| Compound | System | Theory | Remark | Result |
|---|---|---|---|---|
| a free-standing (111) film of 2 cation layers cut from polar orthorhombic (Pca21) Hf0.5Zr0.5O2 | polar axis c, Hf and Zr in alternate planes, with 1 × (F⁻ added on the positive face and O replaced by F on the negative face) per 45 Å² cell | r2SCAN+rVV10 | not checked against measurements; the k-mesh can miss a band edge | electron affinity (from the bulk band edge, polarization's positive face) 3.25 eV; electron affinity (from the bulk band edge, polarization's negative face) 2.71 eV |
| unsupported (001) nanosheet of 8 cation layers taken from the θ polymorph of Al2O3 (C2/m) | clean slab, indexed to a 11.8 × 2.9 × 5.6 Å bulk cell | r2SCAN+rVV10 | not checked against measurements; the k-mesh can miss a band edge | electron affinity (from the bulk band edge, mean of both faces) 4.60 eV |
| freestanding (100)-oriented nonpolar Pbcn ZrO2 thin film with a thickness of 6 cation layers | indexing cell 5.0 Å × 5.6 Å × 5.2 Å, H2O uptake of 2 per 29 Å² per side | r2SCAN+rVV10 | not checked against measurements; the Pbcn crystal isn't quite a minimum; sensitive to the arrangement of H; the k-mesh can miss a band edge | electron affinity (from the bulk band edge, mean of both faces) 1.15 eV |
| antipolar Pbca HfO2 (100) slab in vacuum (6 cation layers) | planes indexed using lattice constants 10.0, 5.2, 5.0 Å, surface oxygen replaced by NH, 1 on each face of the 26 Å² cell | r2SCAN+rVV10 | not checked against measurements; sensitive to the arrangement of H; the k-mesh can miss a band edge | electron affinity (from the bulk band edge, mean of both faces) 2.20 eV |
| 2-cation-layer rutile (P42/mnm) TiO2(101) slab in vacuum | uncovered surfaces | one-shot HSE06 on r2SCAN+rVV10 orbitals and geometries | not checked against measurements; one-shot gaps come out too wide in this compound; the k-mesh can miss a band edge | electron affinity (mean of both faces) 3.51 eV; computed band gap (counting any surface states) 4.44 eV |
| 3-cation-layer α-Ga2O3(11-20) slab (corundum, R-3c) in vacuum | clean slab, indexed to a 5.0 × 5.0 × 13.4 Å bulk cell | r2SCAN+rVV10 | not checked against measurements; it may have no barrier to the lower form; only metastable; the k-mesh can miss a band edge | electron affinity (from the bulk band edge, mean of both faces) 5.19 eV |